DFT results

Compound	Case	Method	Quadrupole coupling eQVzz/h of ¹¹⁵In [MHz]	Net spin on the atom (in its Voronoi cell) [electrons]
bixbyite indium(III) oxide	molybdenum–aluminum defect pair (Mo_In–Al_In), charge +2, spin 1/2, on the In site with 6 O at a mean 2.18 Å and the In site with 6 O at a mean 2.19 Å, about C1 symmetry, nucleus: In with 6 O at 2.11 to 2.28 Å, 3.38 Å from the atom with the most spin	PBEsol on HSE06 geometries	138	0.019